Computed values

According to RPBE+D3, the (110) face of Rb3BrI2 in P4/mmm, #123 (slab thickness = 12.1 Å) has an E_vac − E_CBM of 1.50 eV.
According to HSE06@PBE, the (11-20) surface of InAlSb2 in P3m1 (6.7 Å film) has an E_vac − E_CBM of 4.20 eV.
At the PBE+D3 level, a sheet of GaS in R-3m (1 layer) shows an E_vac − E_CBM of 3.85 eV.
According to GGA-PBE, a (10-10) slab of boron phosphide (roughly 8 angstroms thick) has an E_vac − E_CBM of 4.47 eV.